When a complex of lithium on the aluminum site and hafnium on the aluminum site in 2H-AlN (charge 0, spin 1/2, about C1 symmetry, nucleus: N with 4 Al at 1.88 to 1.90 Å, 2.89 Å from the atom with the most spin) is calculated with HSE06, the isotropic ¹⁴N hyperfine coupling a is 3.64 MHz, the axial ¹⁴N hyperfine coupling b (A∥ = a + 2b) is 2.75 MHz, the quadrupole coupling eQVzz/h of ¹⁴N is 0.13 MHz, the field-gradient asymmetry η is 0.63, the net spin on the atom (in its Voronoi cell) is 0.047 electrons and the net s spin on the atom (in its PAW sphere) is 0.002 electrons.